DFT results

| crystal | system | theory | remark | maximum guest harmonic frequency in the frozen-host approximation [1/cm] | ω_harm of the guest (2nd highest mode, fixed host) [1/cm] | 3rd highest harmonic eigenfrequency of the guest with the glass immobilised [1/cm] | 4th highest harmonic frequency of the guest (host atoms fixed) [1/cm] | 5th highest harmonic frequency of the guest (host atoms fixed) [1/cm] |
|---|---|---|---|---|---|---|---|---|
| low-density amorphous SiO2 | one CO molecule, at the saddle point of the hop through one cell's limiting aperture, a ring window of 9 Si and 9 O atoms, centered 2.6 Å from the closest atom of the undeformed glass, nearest contact C–O 2.75 Å | r2SCAN+rVV10 | the glass is a bond-switching model | 2180 | 190 | 180 | 80 | 40 |